Computed values

Task: estimate the r2SCAN+rVV10 result for tetragonal intermetallic NaSrHgBi (P4_2/mmc).
Answer: volume 30.2 Å^3/atom

Task: estimate the r2SCAN+U with independent particles and HSE06's gap, at long wavelengths result for B-V2O5 (gap: HSE06, wavelength: 248, thickness: 500).
Answer: long-wavelength refractive index (IPA) 2.72 and independent-particle birefringence Δn in the long-wavelength limit 0.443
When V2O5 (Pmmn) is measured, the refractive index is 2.42.

Task: estimate the BEEF-vdW result for tetragonal intermetallic Na3NdBi (P4/nmm).
Answer: crystal density 3.50 g/cc and DOS(E_F) 0.52 per eV per atom

Task: estimate the r2SCAN+D4 result for orthorhombic AsBrF2 (Pca2_1).
Answer: crystal density 3.47 g/cc and E_compound − E_competing phases 43 meV per atom

Q: What does r2SCAN give for tetragonal GeWO5 (I-4)?
A: The clamped-ion dielectric permittivity ε(∞) is 4.82, the lowest optical phonon frequency at Γ is -39 cm^-1, the highest zone-centre phonon wavenumber with the longitudinal-optical (LO) correction is 1060 cm^-1, the largest principal value of Z*(W) is 12.01 e and the highest principal index of refraction is 2.20.

Q: What does r2SCAN give for the (101) monoclinic copper beryllium telluride Cu2Be13Te14 surface (Pm) (remark: may be polar)?
A: The surface energy is 0.44 J/m2.

Task: estimate the PBEsol result for tetragonal intermetallic Re2IrAl2 (I4/mmm).
Answer: net magnetic moment μ 0.00 μB/atom

Q: What does HSE06 give for BeAsP (P41212)?
A: The calculated bandgap is 2.01 eV.

Task: estimate the r2SCAN result for NdNiGe3 (Cmmm).
Answer: volume 18.7 Å^3/atom

Task: estimate the phonons alone in r2SCAN, at 300 K result for tetragonal copper beryllium sulfide Cu3BeS4 (I-42m) (spin-orbit: if heavy).
Answer: ρ_ph(300 K) from r2SCAN with any SOC correction 24.81 μΩ·cm and electron λ_mfp (300 K, r2SCAN, any SOC correction applied) 8.7 nm

Q: What does r2SCAN+U give for CsCuO2 (Cmcm) (temperature: 300)?
A: The phonon thermal conductivity in the c direction at 300 K from the BTE with r2SCAN+U force constants is 11.67 W/m·K.

Q: What does r2SCAN give for cubic yttrium zirconium oxide Y2Zr2O7 (Fd-3m) (remark: without LO-TO splitting)?
A: The highest phonon wavenumber at q = 0 (without LO–TO splitting) is 778 cm^-1.